## cassiterite (SnO<sub>2</sub>), (100) surface, 9.7 Å thick film
r2SCAN results
mean distance to the closest neighbouring atom: 2.033 Å
film thickness t from the outermost nuclear positions: 9.284 Å
shortest nearest-neighbor distance: 2.004 Å

## trigonal WSSe (P-3m1), nanosheet, 4L
PBE+D3(BJ) results
mean distance to the closest neighbouring atom: 2.453 Å
z<sub>max</sub> − z<sub>min</sub> of the atomic positions: 21.94 Å
mean spacing of neighbouring layers: 6.205 Å